Computed values

TbCuAs2 (#129) (+0.75% biaxial strain parallel to (001)) was studied in SevenNet-l3i5 (machine-learned potential), where its strain energy per atom equals 0.898 meV per atom and its mean in-plane stress (negative in compression) equals 1.001 GPa.
B7N3P3As (#44) was studied in PBE0, where its calculated E_g equals 1.88 eV.
Within DFT (LDA), SbOBr (#129) is found to have a directionally averaged hole effective mass (harmonic mean) of 0.783 m₀.
Within rVV10, PtTeSe4 (#12) is found to have a K_0 of 37 GPa.
ordered TlBr0.8I0.2 (#12) (-1.5% biaxial strain parallel to (001)) was studied in DFT-PBEsol, where its calculated min. direct gap equals 1.764 eV.
Within MACE-MPA-0 (machine-learned potential), PtTiGeSi (#99) is found to have a volume per atom of 15.3 Å3/atom.
Within SOGGA11, ordered PbS0.625Se0.125Te0.25 (#10) (under uniaxial strain of +1.5% in the [001] direction) is found to have a strain energy per atom of 0.711 meV per atom and a stress along the uniaxial loading direction (positive for tension) of 0.597 GPa.
FePdS2 (#187) (under uniaxial strain of -1% in the [0001] direction) was studied in OFR2, where its calculated E_g equals 0.00 eV.
Within DFT (LDA), Au7Ni2In2 (#12) is found to have an average DOS within approximately ±0.4 eV of the Fermi level of 0.832 states/eV per atom.
RbNa2Ag3P2 (#166) was studied in DFT-PBEsol, where its lowest zone-centre optic mode frequency (negative when imaginary) equals 55.74 1/cm.
Within DFT-PBEsol, TlAuCdS2 (#13) (at the lattice parameters of TlAgCdS2) is found to have a v_t (polycrystal) of 0.932 km s⁻¹ and an elastic Debye temperature θ_D of 107.6 K.
Within DFT (r2SCAN), Sc5Ag4Li (#123) is found to have a crystal density of 5.466 g/cc, a nearest-neighbor distance averaged over all atoms of 2.952 Å, a lattice parameter a of 3.437 Å, a cell length c of 17.06 Å and an average nearest-neighbor distance at the 8-coordinate Li site of 3.013 Å.
BaTaNO2 (#123) was studied in DFT (r2SCAN), where its K_0 equals 205 GPa.
Within DFT (r2SCAN), pyrite-type SiN2 (+1.2% biaxial strain parallel to (001)) is found to have a strain energy per atom of 5.128 meV per atom and a mean in-plane stress (negative in compression) of 9.674 GPa.
VTiNbS6 (#146) (at the lattice parameters of VHfNbS6) was studied in HSE06+D3(BJ), where its maximum spin magnetic moment on a single atom equals 1.747 μ_B.
Within PET-OMat-S+D3(BJ) (machine-learned potential), W2TiS5Te (Cm) (+1% biaxial strain in the (001) plane, other dimensions held) is found to have a strain energy per atom of 1.585 meV per atom and a mean in-plane stress (negative in compression) of 1.327 GPa.
Within DFT (r2SCAN), La4Zn3 (R-3) is found to have a lattice parameter a of 14.25 Å, a cell length c of 6.530 Å, a crystal density of 6.523 g/cc and a nearest-neighbor distance averaged over all atoms of 3.197 Å.
Within GW (G₀W₀@HSE06), Ti2SnPtS8 (#156) (-0.8% biaxial strain parallel to (0001)) is found to have a calculated E_g of 1.06 eV.
Within DFT-PBEsol, Zr4CrN5 (#166) (under uniaxial strain of +2.4% in the [0001] direction) is found to have a net magnetic moment μ of 0.20 μB/atom.
InAl5Sb6 (#6) was studied in DFT-PBEsol, where its volume per atom equals 30.1 Å3/atom.
Within DFT (r2SCAN), NbIrGa5 (#123) is found to have a formation energy from the elements of -0.30 eV/atom.
CdCoF5 (Immm) (spins alternating (110) planes) was studied in hybrid DFT (HSE06), where its net magnetic moment μ equals 0.00 μB/atom.
AlSeF (#12) was studied in r²SCAN+D3(BJ), where its formation energy from the elements equals -2.10 eV/atom.
Co4PtAl5 (#123) (+1.6% biaxial strain parallel to (001)) was studied in DFT (LDA), where its average DOS within approximately ±0.2 eV of the Fermi level equals 0.502 states/eV per atom.
SrTaNO2 (#26) was studied in TPSS, where its directionally averaged hole effective mass (harmonic mean) equals 0.709 m₀ and its median optical transition energy equals 5.686 eV.
Within DFT-PBEsol, FeCo (#166) is found to have an average DOS within approximately ±0.2 eV of the Fermi level of 1.393 states/eV per atom, a mean Fermi velocity ⟨v_F⟩ of 2.612 10⁵ m/s, a near-E_F spin polarization of -17.37 %, a maximum spin magnetic moment on a single atom of 2.255 μ_B, a MAE (positive for easy axis) of -0.057 meV per atom and a magnetocrystalline anisotropy energy density (positive for an easy axis) of -0.846 MJ/m³. In the lab, Fe0.5Co0.5 (alloy) shows a magnetic anisotropy constant of -0.0068 MJ/m³ (293 K, K1; composition in %). In the lab, FeCo (Pm-3m) shows an ordered moment of 2.8 μB (for Fe, ordered alloy, approximate, neutron diffraction and magnetization).
Y8C2BiPb3 (#38) was studied in DFT-PBEsol, where its average DOS within approximately ±0.4 eV of the Fermi level equals 0.457 states/eV per atom, its Hill shear modulus equals 37.08 GPa, its E_Hill equals 94.30 GPa, its ν_VRH equals 0.272, its longitudinal wave velocity of the polycrystalline aggregate equals 4.050 km s⁻¹ and its v_t (polycrystal) equals 2.268 km s⁻¹.
Within DFT-PBEsol, Ga4Al3As7 (#146) is found to have a directionally averaged hole effective mass (harmonic mean) of 0.147 m₀.
BaSrIrMg (#160) (-2.4% biaxial strain parallel to (0001)) was studied in DFT (r2SCAN), where its lattice strain Δd/d_0 of the (0001) planes equals 1.608 %.
Within r²SCAN-L, ordered Sc0.5Ga0.25Al0.25N (#82) is found to have a calculated E_g of 2.93 eV.
MnBi2S4 (C2/m) (spins alternating (001) planes) was studied in DFT-PBEsol, where its calculated E_g equals 0.31 eV.
Within DFT-PBEsol, AuAsSe (P21/m) is found to have a formation energy from the elements of 0.01 eV/atom.